formula	system	theory	remark	ΔE_ZPE‡ (forward, H) [eV]	zero-point energy contribution to the forward reaction barrier for deuterium [eV]	ZPE correction to the reverse activation energy (H) [eV]	ZPE correction to the reverse activation energy (D) [eV]	ΔZPE of reaction for H [eV]	zero-point vibrational energy (ZPVE) correction to the energy of reaction, deuterium case [eV]
a Ga dangling bond (backed by two As and one O) near the interface of Al2O3 on cation-terminated In0.5Ga0.5As(001)	0.5 Å into the In0.5Ga0.5As from interface 2, the lower cation-terminated (001) face of In0.5Ga0.5As against Al2O3, total charge 0, reaction: Ga-H → bare Ga + H on a nearby anion	r2SCAN	one path at one site in one model; the products have a lower arrangement; only H's modes are counted; not checked against measurements	-0.062	-0.044	-0.153	-0.108	0.091	0.065
O vacancy near the Al₂O₃/In-terminated InP(001) interface	0.1 Å into the amorphous Al2O3 from interface 1, the upper cation-terminated (001) face of InP against Al2O3, total charge +2, reaction: H in the O vacancy + H on a nearby anion → the vacancy + H2	r2SCAN	one path at one site in one model; the reactants have a lower arrangement; only H's modes are counted; not checked against measurements	-0.130	-0.092	-0.017	-0.012	-0.113	-0.080